## OH-terminated α-cristobalite SiO2(101) with 4.9 single Si-OH groups per nm², band of the Si-H stretch of SiH bonded to two N and O (one mode per cell) at the reacting site after the step O-SiMe3* + SiH(NMe2)3 → O-SiH(NMe2)2* + SiMe3(NMe2) (earlier: SiMe3(NMe2) binds at O-H and loses NMe2 as HNMe2), 1.6 nm² supercell
r2SCAN+rVV10 results
remark: not checked against measurements; the product may have lower forms
infrared intensity (per cell, field normal to the surface): 0.3 km/mol